compound; system; functional; remark; HOMO energy relative to the polar Pca2_1 phase, anion-aligned [eV]; anion-aligned conduction band edge, with the polar Pca21 phase's conduction band edge as zero [eV]
Mg/W co-doped orthorhombic Pbcn Hf0.5Zr0.5O2 with 6.25% Mg and 6.25% W on the cation sites; fully relaxed Hf14Zr14Mg2W2O64 supercell, one special quasi-random structure; HSE06 on r2SCAN+rVV10 geometries; not checked against measurements; -0.30; 0.05
P21/c Hf0.25Zr0.75O2 with 6.25% of the cations replaced by Ca, charge-balanced by O vacancies at 3.12% site concentration; fully relaxed Zr23Hf7Ca2O62 supercell, one special quasi-random structure; HSE06 on r2SCAN+rVV10 geometries; not checked against measurements; -0.01; 0.14
Sr/Nb co-doped orthorhombic Pbcn HfO2 with 6.25% Sr and 12.5% Nb on the cation sites; fully relaxed Hf26Nb4Sr2O64 supercell, one special quasi-random structure; HSE06 on r2SCAN+rVV10 geometries; not checked against measurements; -0.19; -0.06
Hf0.5Zr0.5O2:Al,H (P21/c monoclinic) with 6.25% cation-site Al and 3.12% anion-site H; fully relaxed Hf15Zr15Al2O62H2 supercell, one special quasi-random structure; HSE06 on r2SCAN+rVV10 geometries; not checked against measurements; 0.18; -0.24
vacancy-compensated P21/c ZrO2 with 6.25 cation% Al and 1.56% of the O sites empty (dopants filling adjacent cation layers in sequence, layer normal along c of the polar phase); Zr30Al2O63 supercell, zero stress; HSE06 on r2SCAN+rVV10 geometries; not checked against measurements; 0.04; -0.18
Hf0.5Zr0.5O2:Gd,F (P21/c monoclinic) with 12.5% cation-site Gd and 6.25% anion-site F; fully relaxed Hf14Zr14Gd4O60F4 supercell, one special quasi-random structure; HSE06 on r2SCAN+rVV10 geometries; "not checked against measurements; 4f levels left out"; 0.01; -0.13
tetragonal (P42/nmc) Hf0.75Zr0.25O2 doped with 3.12 at.% Ti (cation basis); fully relaxed Hf23Zr8TiO64 supercell, one special quasi-random structure; HSE06 on r2SCAN+rVV10 geometries; not checked against measurements; -0.16; 0.40
orthorhombic Pbcn (No. 60) HfO2 with La on 6.25% of the cation sublattice, compensating vacancies on 1.56% of the O sublattice and uncompensated vacancies on another 3.12% of the O sublattice; fully relaxed Hf30La2O61 supercell, one special quasi-random structure; HSE06 on r2SCAN+rVV10 geometries; "not checked against measurements; an electronic state is unsure"; -0.24; -0.42
(Al, V) co-doped monoclinic HfO2 (P21/c) with 9.38% Al and 9.38% V on the cation sites; fully relaxed Hf26Al3V3O64 supercell, one special quasi-random structure; HSE06 on r2SCAN+rVV10 geometries; not checked against measurements; 0.10; 0.38
non-polar orthorhombic (Pbcn) HfO2 with La on 12.5% of the cation sites and compensating vacancies on 3.12% of the O sites, with the dopants filling adjacent cation planes in turn, normal to the polar phase's c axis; Hf28La4O62 supercell, zero stress; HSE06 on r2SCAN+rVV10 geometries; "not checked against measurements; the polar phase is strongly distorted"; -0.26; -0.56
antipolar Pbca phase of Hf0.5Zr0.5O2 with Tm substituted on 12.5% of the cation sites and 3.12% of the O sites vacant for charge compensation; fully relaxed Hf14Zr14Tm4O62 supercell, one special quasi-random structure; HSE06 on r2SCAN+rVV10 geometries; "not checked against measurements; 4f levels left out"; -0.08; -0.08
P21/c Hf0.5Zr0.5O2 with 12.5% of the cations replaced by Tb, charge-balanced by O vacancies at 3.12% site concentration; fully relaxed Hf14Zr14Tb4O62 supercell, one special quasi-random structure; HSE06 on r2SCAN+rVV10 geometries; "not checked against measurements; 4f levels left out"; -0.02; -0.13
tetragonal polymorph of Hf0.5Zr0.5O2 (P42/nmc) with 12.5% of its cation sites taken by Sc and 6.25% by W; fully relaxed Hf13Zr13Sc4W2O64 supercell, one special quasi-random structure; HSE06 on r2SCAN+rVV10 geometries; "not checked against measurements; the tetragonal cell is distorted, and is tetragonal only on average"; -0.15; 0.67
m-ZrO2 (P21/c) with 6.25% S on the anion sublattice; Zr32O60S4 supercell, zero stress; HSE06 on r2SCAN+rVV10 geometries; not checked against measurements; 0.23; 0.07